Compound  Space group  System  Theory  Remark  Result
chalcopyrite cadmium silicon phosphide  -  under uniaxial strain of +3.6% in the [110] direction, other dimensions fixed  r2SCAN  without LO-TO splitting  highest zone-center phonon 460 cm⁻¹
monoclinic In₂PbI₄  C2/m  -  PBEsol  -  static dielectric constant 17.0
orthorhombic Mg₃HgSSe₃  Amm2  -  HSE06  -  formation energy -1.15 eV per atom
tetragonal BaPtAl₃  I4mm  -  r2SCAN  without LO-TO splitting  highest zone-center phonon 274 cm⁻¹
Ti8Zn3Pt  C2/m  -  SOGGA  -  density of states within about 0.4 eV of the Fermi level 0.796 states/eV per atom; energy of mixing from Ti2Pt and Ti2Zn in the I4/mmm structure -1.914 meV/atom
Li2InCl3  Immm  -  optB86b-vdW  -  hole mass (harmonic mean over directions) 0.738 m_e
Al4NAs2Sb  I-4  -  SevenNet-l3i5+D3(BJ) (machine-learned potential)  -  formation energy -0.41 eV per atom
orthorhombic GeSiO₄  Cmmm  -  r2SCAN  -  longest distance from Ge to its first shell of neighbours 1.918 Å
orthorhombic BaTl₂Te₄  Cccm  -  PET-OMAD-S (machine-learned potential)  -  bulk modulus 21 GPa
tetragonal lithium peroxide  P4₂/mnm  uniaxially strained by +0.8% along [100]  AM05  -  lowest optical phonon at the zone centre (negative if imaginary) 101.8 cm⁻¹
monoclinic SrMoF₆  C2/m  -  LDA  -  density of states within about 0.2 eV of the Fermi level 0.936 states/eV per atom; spin polarisation near the Fermi level 100 %; largest spin moment on one atom 1.628 μB
orthorhombic Ta₅Mo  Cmmm  -  EAM (force field)  -  volume 17.6 Å³ per atom
SrCaI4  P2/m  -1% biaxial strain in the (100) plane  rev-vdW-DF2  -  volume 42.5 Å³ per atom
chalcopyrite-type CuPN₂  -  under uniaxial strain of +2.4% in the [001] direction, other dimensions fixed  HSE06  -  computed band gap 3.50 eV
cubic ScZrW₄  F-43m  -  vdW-DF3-opt2  without LO-TO splitting  highest zone-center phonon 258 cm⁻¹
monoclinic yttrium sesquiselenide  C2/m  biaxially strained by -1.5% in the (001) plane  r2SCAN  without LO-TO splitting  highest zone-center phonon 230 cm⁻¹
trigonal GaB₂NSb₂  P3m1  -  PET-OMAD-S (machine-learned potential)  -  formation energy 0.14 eV per atom
monoclinic HfTi₅Mo₂Ga₄  C2/m  (001) plane strained biaxially by +2.4%, remaining dimensions unchanged  optB88-vdW  -  density of states within about 0.4 eV of the Fermi level 0.665 states/eV per atom
orthorhombic Ba₂Cd₂Cu₄ZnHg  C222  -  PBEsol  -  bulk modulus 56 GPa
tetragonal CaTi₂Ir₂  I4/mmm  -  SevenNet-l3i5 (machine-learned potential)  -  volume 19.8 Å³ per atom
Ti3Ru4Ir  R-3m  -  PBEsol  -  computed band gap 0.00 eV
tetragonal BaSrPdO₂Se  I4/mmm  -  r2SCAN  -  formation energy -1.94 eV per atom
tetragonal B₂CSe  I-42d  cell parameters taken from B₂CS  HSEsol  -  computed band gap 1.43 eV
monoclinic Ta₂VFeCo₂  C2/m  -  MACE-MPA-0 (machine-learned potential)  without LO-TO splitting  highest zone-center phonon 287 cm⁻¹